Calculations on an O vacancy in the interfacial region of orthorhombic HfO2(100) on amorphous Al2O3 (at a depth of 2.1 Å inside the orthorhombic HfO2, measured from interface 2, with 3 Hf nearest neighbours) with HSE06 (remark: one site in one model; this method missed its lab check; includes rebonding) yield a vertical charge transition level (+2 → +1, at the charge-+2 geometry) above the valence band edge of orthorhombic HfO2 of 5.08 eV, an E_rel (q: +2 → +1, after the vertical transition) of 1.44 eV, a vertical charge transition level (+1 → +2, at the charge-+1 geometry) above the valence band edge of orthorhombic HfO2 of 2.06 eV, an E_rel (q: +1 → +2, after the vertical transition) of 1.58 eV and a mass-weighted displacement ΔQ between charge states +2 and +1 of 7.4 amu^½ Å.